{"compound": "Nb2GeB", "space_group": "P6_3/mmc, No. 194", "method": "DFT-r2SCAN", "ħω_p [eV]": 4.71, "√⟨v_F²⟩ [×10⁵ m/s]": 5.18, "ρλ [×10⁻¹⁶ Ω m²]": 13.6, "minimum unscreened plasma frequency [eV]": 3.27, "max. plasma freq. [eV]": 6.71, "electrical resistivity times electron mean free path (ρ·λ) for transport along the best axis [×10⁻¹⁶ Ω m²]": 7.51}
{"compound": "RbSrIrCl6", "space_group": "P312", "system": "193Ir Mössbauer spectrum", "method": "r2SCAN+rVV10", "Ir IS vs. Ir metal [mm/s]": -2.10}